DFT results

1. AlRhZrO5 (Pc): r2SCAN V/N 10.3 Å3/atom
2. MnO$_4$Ti(001) surface (#31): r2SCAN+U surface energy γ 1.27 J m-2
3. Fe$_4$N$_4$Na (#1): r2SCAN computed electronic band gap 0.36 eV
4. Ba3MgO4 (P4/nmm): r2SCAN computed electronic band gap 2.30 eV
5. AgCaF$_5$Sr (#166): r2SCAN volumetric mass density 4.49 g/cm³, signed distance to the hull of all other phases (positive above) 44 meV per atom, atomization energy per atom 4.82 eV/atom
6. Ag$_2$Mg (#71), NSP calculation: r2SCAN volumetric mass density 7.51 g/cm³, atomization energy per atom 2.63 eV/atom, density of states at the Fermi level 0.285 per eV per atom
7. Sc3ZrN (P2/m): r2SCAN formation energy from the elements -0.85 eV/atom
8. ClO$_4$PSn(110) surface (#15): r2SCAN ionization energy 8.08 eV
9. Ga$_4$O$_3$ (#29): r2SCAN formation energy from the elements -1.46 eV/atom
10. AuIr$_4$Te$_{10}$ (#12), NSP calculation: r2SCAN+rVV10 formation energy from the elements -0.30 eV/atom
11. Li2MnSiO4(O2) (P21/m): r2SCAN maximum atomic magnetic moment μ$_{max}$ 2.49 μ_B, magnetization 0.00 T, energy of the lowest non-ferromagnetic order relative to the ferromagnetic state -15 meV per magnetic atom
12. In2SbAs (P-4m2): r2SCAN+rVV10 elastic shear modulus 25 GPa, E 64 GPa
13. HfNb$_2$O$_5$ (#2): r2SCAN computed electronic band gap 0.30 eV
14. BeCu$_2$SiTe$_4$ (#121): r2SCAN+rVV10 elastic shear modulus 32 GPa, E 81 GPa
15. Ag$_4$S$_3$Zn (#29): r2SCAN formation energy from the elements -0.33 eV/atom
16. Nb$_2$O$_8$Ta (#12): r2SCAN magnetization M 0.00 μ_B/atom
17. N$_2$O$_7$Ti (#62): r2SCAN+rVV10 V/N 11.6 Å3/atom
18. CrNb$_6$O$_4$(001) surface (#123): PBEsol surface energy γ 1.42 J m-2
19. Ag$_2$AlGaO$_4$ (#60): r2SCAN V/N 11.5 Å3/atom
20. Co$_3$Cu$_5$ (#47): r2SCAN V/N 11.2 Å3/atom
21. Al$_2$Se$_4$Zn (#12): r2SCAN formation energy from the elements -0.82 eV/atom
22. AlCdSbSe (#29), light: sun, lifetime: 1, gap: G0W0, bands: semilocal: G₀W₀@r2SCAN, with r2SCAN's spin-orbit correction computed band gap E$_g$ in the photovoltaic cell 1.85 eV
23. Ba$_2$GaO$_3$ (#4): r2SCAN formation energy from the elements -2.47 eV/atom
24. U3N5 (P21/c): r2SCAN magnetization M 0.38 μ_B/atom
25. CoIr$_2$NiO$_6$ (#47): r2SCAN+U (remark: the magnetic order is undecided) maximum atomic magnetic moment μ$_{max}$ 2.57 μ_B, magnetization 0.11 T, magnitude of the spin polarisation of the Fermi-level density of states 13 %, energy of the lowest non-ferromagnetic order relative to the ferromagnetic state -57 meV per magnetic atom
26. O$_5$Sr$_3$Zr (#118): r2SCAN volumetric mass density 4.98 g/cm³, signed distance to the hull of all other phases (positive above) 53 meV per atom, atomization energy per atom 6.07 eV/atom
27. Mo2CoNiPt3 (C2/m): r2SCAN volumetric mass density 15.20 g/cm³, signed distance to the hull of all other phases (positive above) 16 meV per atom, atomization energy per atom 5.64 eV/atom, density of states at the Fermi level 0.68 per eV per atom
28. Fe$_3$IrO$_6$ (#148): r2SCAN formation energy from the elements -1.38 eV/atom
29. CaCs$_2$Te$_2$ (#72): r2SCAN+rVV10 magnetization M 0.00 μ_B/atom
30. Hf$_7$Si (#69): r2SCAN V/N 21.0 Å3/atom
31. Rb$_2$Sb$_2$Te$_5$Zn (#12): HSEsol computed lowest direct bandgap 1.17 eV, computed band gap with SOC 0.80 eV, volumetric mass density 5.22 g/cm³, signed distance to the hull of all other phases (positive above) 11 meV per atom
32. GeTi$_7$ (#187): r2SCAN V/N 16.6 Å3/atom